First-principles data

1. substrate-free Hf$_{0.5}$Zr$_{0.5}$O$_2$ film with a thickness of 12 cation layers, cut parallel to the (100) plane of the polar Pca21 crystal, spontaneous polarization along c, Hf/Zr/Hf/Zr plane sequence, bare slab: r²SCAN+rVV10 (remark: not checked against measurements) tensile surface stress along the 5.04 Å in-plane lattice vector (compression negative) 1.24 N/m, surface stress τ transverse to the 5.04 Å unit-cell edge (τ > 0 tensile) 1.03 N/m, absolute in-plane shear surface stress parallel to the 5.04 Å cell edge 5.62 N/m
2. substrate-free HfO$_2$ film with a thickness of 10 cation layers, cut parallel to the (110) plane of the polar Pca21 crystal, bulk polarization along c, pristine surfaces: r²SCAN+rVV10 (remark: not checked against measurements) tensile surface stress along the 5.04 Å in-plane lattice vector (compression negative) -2.71 N/m, surface stress τ transverse to the 5.04 Å unit-cell edge (τ > 0 tensile) 0.77 N/m, absolute in-plane shear surface stress parallel to the 5.04 Å cell edge 0.01 N/m